First-principles data

We ran RPBE ΔSCF on r2SCAN+rVV10 geometries on a surface Ni atom (bonded to 4 Si, and to C and Al of the adsorbate; 0.2 Å above the adsorbate-free surface's top heavy atom) beside reacted AlEt3 (split into C4H10Al (on Ni) and C2H5 (on Si)) on bare NiSi(010), in the setting Pnma, whose b is the shortest axis (coverage 0.89 per nm²) (remark: its lab check passed, but had no case like this; the thin slab distorts; the surface is metastable, as it has a lower form; its calibration, in a metal, may not carry over; other products may be lower) and found that its Ni 2p3/2 core-electron binding energy (CEBE) from EF on a scale anchored to one measured line is 853.17 eV.
When a surface Ni atom (bonded to 6 Al and 4 Ni, and to I of the adsorbate; 0.1 Å below the adsorbate-free surface's top heavy atom; one of 2 alike) beside reacted HI (split into I (on Al and Ni) and H (on Ni)) on bare, unpassivated (110) NiAl (coverage 1.08 per nm²) is calculated with r2SCAN ΔSCF on r2SCAN+rVV10 geometries (remark: its lab check passed, but had no case like this; other products may be lower), the Ni 2p3/2 core-electron binding energy (CEBE) from EF on a scale anchored to one measured line is 852.61 eV, the Ni 2p3/2 binding energy shift relative to the substrate peak is -0.26 eV, the initial-state contribution to the Ni 2p3/2 core-level shift relative to the substrate peak is -0.26 eV and the relaxation contribution to the Ni 2p3/2 chemical shift with respect to the substrate peak is 0.00 eV.